{"formula": "tetragonal Ti-Ta-Nb-Ru compound Ti3TaNb4Ru8", "sg": "P4mm", "case": "(100) biaxial strain, ε = +1%", "xc": "GGA-PBE", "calculated bandgap [eV]": 0.0}